DFT results

HfTaRu2 (P4/mmm) by r²SCAN -> resistivity times mean free path along worst axis 11.2 ×10⁻¹⁶ Ω m², spin polarisation of current 18 %
tetragonal Sc3Mg2Zr (P4/mmm) by r²SCAN -> resistivity times mean free path along worst axis 38.6 ×10⁻¹⁶ Ω m²
monoclinic NbNiTe2 (P21/c) by r2SCAN+rVV10 -> resistivity times mean free path along worst axis 82.1 ×10⁻¹⁶ Ω m²
TiAgB (R3m) by r²SCAN -> resistivity times mean free path along worst axis 78.1 ×10⁻¹⁶ Ω m²
tetragonal Sc5CBi2Sb (P4/mmm) by r²SCAN -> resistivity times mean free path along worst axis 43.8 ×10⁻¹⁶ Ω m², spin polarisation of current 17 %
tetragonal Hf2NbGe2 (P4/mbm) by r²SCAN -> resistivity times mean free path along worst axis 22.0 ×10⁻¹⁶ Ω m²
orthorhombic Y2Ni3Al5 (Cmc21) by r²SCAN -> resistivity times mean free path along worst axis 77.5 ×10⁻¹⁶ Ω m²
orthorhombic Nb12VSn3 (Pmmm) by r²SCAN -> resistivity times mean free path along worst axis 19.3 ×10⁻¹⁶ Ω m², spin polarisation of current 6 %
LaPd6Sn4 (P-6m2) by r²SCAN -> resistivity times mean free path along worst axis 22.6 ×10⁻¹⁶ Ω m²
tetragonal BaIrAgGe (P4/nmm) by r²SCAN -> resistivity times mean free path along worst axis 36.1 ×10⁻¹⁶ Ω m²
tetragonal Ta2MnRh9 (P4/mmm) by r²SCAN -> resistivity times mean free path along worst axis 12.9 ×10⁻¹⁶ Ω m², spin polarisation of current -11 %
trigonal LaRhPtIn (P-3m1) by r²SCAN -> resistivity times mean free path along worst axis 22.4 ×10⁻¹⁶ Ω m²
monoclinic La6OsPt2Cl3 (C2/m) by r2SCAN+rVV10 -> resistivity times mean free path along worst axis 96.6 ×10⁻¹⁶ Ω m²
orthorhombic ZrGaAl (Pnma) by r²SCAN -> resistivity times mean free path along worst axis 52.1 ×10⁻¹⁶ Ω m²
hexagonal Y3PtAg2In3 (P-62m) by r²SCAN -> resistivity times mean free path along worst axis 39.5 ×10⁻¹⁶ Ω m²
tetragonal FeRh2Ir9 (P4/mmm) by r²SCAN -> resistivity times mean free path along worst axis 10.9 ×10⁻¹⁶ Ω m²
tetragonal CaNiRuAs2 (I-4m2) by r²SCAN -> resistivity times mean free path along worst axis 24.1 ×10⁻¹⁶ Ω m², spin polarisation of current -12 %
Tb2B2C3 (Cmmm) by r²SCAN -> resistivity times mean free path along worst axis 31.6 ×10⁻¹⁶ Ω m²
tetragonal Ca2Au4ZnAl3 (P-4m2) by r²SCAN -> resistivity times mean free path along worst axis 18.5 ×10⁻¹⁶ Ω m²
orthorhombic ordered Hf0.5Zr1.5Ir (Pmc21) by r²SCAN -> resistivity times mean free path along worst axis 23.9 ×10⁻¹⁶ Ω m²
orthorhombic BaAg3Ga2 (Cmcm) by r²SCAN -> resistivity times mean free path along worst axis 26.1 ×10⁻¹⁶ Ω m²
LaNiCuGe2 (P4/nmm) by r²SCAN -> resistivity times mean free path along worst axis 22.2 ×10⁻¹⁶ Ω m²
MnPd2Ag (P4/mmm) by r²SCAN -> resistivity times mean free path along worst axis 13.2 ×10⁻¹⁶ Ω m², spin polarisation of current 38 %
tetragonal ordered LaPt2Ge0.5Si1.5 (P-4m2) by r²SCAN -> resistivity times mean free path along worst axis 55.0 ×10⁻¹⁶ Ω m²